When Sc₂InGa₂ [#127] is calculated with r2SCAN, the formation energy from the elements is -0.6 eV/atom.

When In2Ta2NbS6 [R32] is calculated with r2SCAN, the formation energy from the elements is -1.1 eV/atom.

When KHgRhCl₆ [#163] is calculated with r²SCAN+rVV10, the formation energy from the elements is -1.2 eV/atom.

When Sn₃B₃O₇F [#33] is calculated with r2SCAN, the formation energy from the elements is -2.1 eV/atom.

When CaRh₂Al₂ [#127] is calculated with r2SCAN, the formation energy from the elements is -0.8 eV/atom.

We ran r2SCAN on ZrCo₅ [#191] and found that its formation energy from the elements is -0.1 eV/atom.

We ran r2SCAN on Ca₂Ir₂Sn [#71] and found that its formation energy from the elements is -0.6 eV/atom.

When Sc4NiRu2In [R-3m] is calculated with r2SCAN, the formation energy from the elements is -0.5 eV/atom.

When Ti5Ge2Si2 [Cmce] is calculated with r2SCAN, the formation energy from the elements is -0.8 eV/atom.

When CrAl6 [Cmcm] is calculated with r2SCAN, the formation energy from the elements is 0.0 eV/atom.

We ran r2SCAN on VPdPt [Cmcm] and found that its formation energy from the elements is -0.5 eV/atom.

When C₂₂H₂₈Cd₃N₂O₁₄P₂ [#2] is calculated with r²SCAN+rVV10, the formation energy from the elements is -0.6 eV/atom.

When Pd5CdSe [P4/mmm] is calculated with r2SCAN, the formation energy from the elements is -0.3 eV/atom.

We ran r2SCAN on Nb₁₂NiIn₃ [#47] and found that its formation energy from the elements is 0.0 eV/atom.

We ran r²SCAN+rVV10 on Tl₃AmSe₃ [#11] and found that its formation energy from the elements is -0.9 eV/atom.

We ran r2SCAN on Nb₄InC₂Sb [#187] and found that its formation energy from the elements is -0.5 eV/atom.

When Ba₂PdPt₄Ge₃ [#115] is calculated with r2SCAN, the formation energy from the elements is -0.7 eV/atom.

We ran r2SCAN on YScGe [I4/mmm] and found that its formation energy from the elements is -0.9 eV/atom.

When Mg16ZrAl12 [R3m] is calculated with r2SCAN, the formation energy from the elements is -0.1 eV/atom.

We ran r2SCAN on LaPd₆Sb₃ [#1] and found that its formation energy from the elements is -0.6 eV/atom.

We ran r2SCAN on K₂Dy₄Cu₄S₉ [#12] and found that its formation energy from the elements is -1.7 eV/atom.

When HfZr₂AuN [#123] is calculated with r2SCAN, the formation energy from the elements is -1.1 eV/atom.

We ran r2SCAN on K3SeBrF6 [P4/mbm] and found that its formation energy from the elements is -2.3 eV/atom.

We ran r2SCAN on YPd4Sn [C2/m] and found that its formation energy from the elements is -0.7 eV/atom.

We ran r2SCAN on Ag₆SeSF₂ [#1] and found that its formation energy from the elements is -0.5 eV/atom.

When La₃NiGa₃ [#12] is calculated with r2SCAN, the formation energy from the elements is -0.6 eV/atom.

When Sr₂OBrCl [#12] is calculated with r²SCAN+rVV10, the formation energy from the elements is -2.8 eV/atom.

When Y₂CO [#15] is calculated with r2SCAN, the formation energy from the elements is -2.0 eV/atom.

We ran r²SCAN+rVV10 on Ba₃Te₂S [#71] and found that its formation energy from the elements is -2.2 eV/atom.

We ran r²SCAN+rVV10 on LuTeBr [#59] and found that its formation energy from the elements is -1.8 eV/atom.

When Ba₇BiTe₅ [#63] is calculated with r²SCAN+rVV10, the formation energy from the elements is -1.8 eV/atom.

When ScMgSb [P4/nmm] is calculated with r2SCAN, the formation energy from the elements is -0.7 eV/atom.